Simulation summary

Within ωB97M-V//ωB97X-D3(BJ), gaseous InCl2(OCH2CF3) (name: dichloro(2,2,2-trifluoroethoxo)indium) is found to have a In 5s share of the extra electron's orbital in the relaxed anion of 40 %, a Cl 3p share of the extra electron's orbital in the relaxed anion of 22 %, a In 5p share of the extra electron's orbital in the relaxed anion of 21 %, a O 2p share of the extra electron's orbital in the relaxed anion of 8 %, a share of the extra electron's orbital in the relaxed anion that lies outside the free atoms' occupied shells of 6 % and a root-mean-square radius of the extra electron's orbital in the relaxed anion of 2.1 Å.